Computed values

| formula | symmetry | case | theory | result |
|---|---|---|---|---|
| RuCo$_2$NiSi$_8$ | #10 | +1% (001) biaxial strain, out-of-plane dimension fixed | DFT-PBEsol | strain energy 3.238 meV per atom; mean in-plane stress σ$_∥$ (positive = tensile) 3.975 GPa |
| alpha-Ga4GeO8 | C2/m | - | BLYP | m$_e$* 0.22 m₀ |